First-principles data

dried amorphous SiO2 with 1.4 × 10¹⁴ free OH/cm² and strained, exposed surface Si, reaction O-H* + Hf(NMe2)4 → O-Hf(NMe2)3* + HNMe2 (Hf(NMe2)4 = tetrakis(dimethylamido)hafnium) at a full inhibitor layer of butanethiol (bound by BuSH → C4H9S* + H*; 0.7 per nm²), 1.45 nm² cell | r²SCAN+rVV10 (remark: not checked against measurements; from a constrained structure, not a true saddle; one patch of a glass that a learned potential made; the slab has a lower form) | apparent activation energy relative to the separated reactants -1.03 eV | activation barrier from the adsorbed state 1.12 eV